Hf4CrN5 [I4/m], C substituting for N (next to 2 Cr and 4 Hf), 1 in 15
functional: PBEsol
substitutional energy: 1.71 eV

tetragonal Li2Ca [I4_1/amd], sodium replacing calcium (Na_Ca), 1 in every 8 substituted
functional: PBEsol+D3(BJ)
remark: doubtful: it includes the strain energy of another functional's geometry
substitutional energy: 0.18 eV

Cd3ZnSeS3 [Pmm2], P substituting for S (next to 3 Cd and 1 Zn), 1 in 12
functional: PET-MAD-S 1.6 (machine-learned potential)
substitutional energy: 2.08 eV

tetragonal Hg2MnS3 [I-4m2], thallium replacing mercury (Tl_Hg), 1 in every 8 substituted
functional: r2SCAN
remark: doubtful: it includes the strain energy of another functional's geometry
substitutional energy: 0.38 eV

orthorhombic ZnCs2Br4 [Pnma], tellurium replacing bromine (Te_Br) (site 3 of 3), 1 in every 16 substituted
functional: PBE
substitutional energy: 2.50 eV

ZnCdO2 [P-4m2], Mg substituting for Cd, 1 in 8
functional: PBEsol
substitutional energy: -3.37 eV

triclinic AlIn5As6 [P1], lead replacing indium (Pb_In) (site 2 of 5), 1 in every 10 substituted
functional: PBEsol
remark: doubtful: it includes the strain energy of another functional's geometry
substitutional energy: 1.12 eV

rhombohedral PbSb2Te4 [R-3m], phosphorus replacing tellurium (P_Te) (3-fold site), 1 in every 16 substituted
functional: SevenNet-0 (machine-learned potential)
remark: doubtful: it includes the strain energy of another functional's geometry
substitutional energy: 0.92 eV

Mg3Zn2O5 [R-3m], Al substituting for Zn, 1 in 14
functional: PET-MAD-S 1.6 (machine-learned potential)
substitutional energy: -2.70 eV

B2 AlIr [Pm-3m], gallium replacing aluminum (Ga_Al), 1 in every 16 substituted
functional: LDA
remark: doubtful: it includes the strain energy of another functional's geometry
substitutional energy: 1.12 eV

monoclinic GeSi7 [Pm], arsenic replacing germanium (As_Ge), 1 in every 4 substituted
functional: r2SCAN
substitutional energy: 0.52 eV

rhombohedral GeSb2Te4 [R-3m], lithium replacing germanium (Li_Ge), 1 in every 4 substituted
functional: rev-vdW-DF2
remark: doubtful: it includes the strain energy of another functional's geometry
substitutional energy: -1.08 eV

Hf2SSe2Te [P3m1], Sb substituting for Te, 1 in 4
functional: r2SCAN+D3(BJ)
substitutional energy: 1.49 eV

NbSnS4 [P-3m1], Br substituting for S (next to 3 Nb), 1 in 16
functional: SevenNet-l3i5 (machine-learned potential)
remark: doubtful: it includes the strain energy of another functional's geometry
substitutional energy: -0.65 eV

trigonal Sn3CGe2 [P3m1], aluminum replacing tin (Al_Sn) (next to 4 Ge), 1 in every 12 substituted
functional: MACE-MPA-0 (machine-learned potential)
substitutional energy: -0.11 eV

HfWN2 [P-6m2], Sn substituting for W, 1 in 9
functional: r2SCAN
substitutional energy: 4.19 eV

4H-SiC [P6_3mc], nitrogen replacing carbon (N_C) (site 1 of 2), 1 in every 16 substituted
functional: SevenNet-0 (machine-learned potential)
substitutional energy: -1.48 eV

orthorhombic Al4P3As [Amm2], tin replacing aluminum (Sn_Al) (next to 1 As and 3 P), 1 in every 16 substituted
functional: AM05
remark: doubtful: it includes the strain energy of another functional's geometry
substitutional energy: 1.79 eV

monoclinic SiGe [Pm], bismuth replacing silicon (Bi_Si) (site 3 of 6), 1 in every 12 substituted
functional: PET-MAD-S 1.6 (machine-learned potential)
substitutional energy: 1.52 eV

Zn2SeTe [P3m1], Ag substituting for Zn (next to 3 Se and 1 Te), 1 in 18
functional: PBEsol+D3
remark: doubtful: it includes the strain energy of another functional's geometry
substitutional energy: 1.36 eV

trigonal SnZrSe4 [P-3m1], gallium replacing tin (Ga_Sn), 1 in every 4 substituted
functional: PBE+D3(BJ)
substitutional energy: 0.55 eV

orthorhombic Ta2O5 [Cmmm], germanium replacing tantalum (Ge_Ta), doped at 1 in 12, biaxially strained by +0.8% in the (001) plane
functional: PET-MAD-S 1.6 (machine-learned potential)
substitutional energy: 6.50 eV

trigonal ZnCd3S2Se2 [P3m1], magnesium replacing zinc (Mg_Zn), 1 in every 4 substituted
functional: PET-OMat-S (machine-learned potential)
substitutional energy: -1.43 eV

orthorhombic AlGa3Ti4 [Pmmm], lead replacing gallium (Pb_Ga) (site 1 of 3), 1 in every 12 substituted
functional: PBE
remark: doubtful: it includes the strain energy of another functional's geometry
substitutional energy: 1.61 eV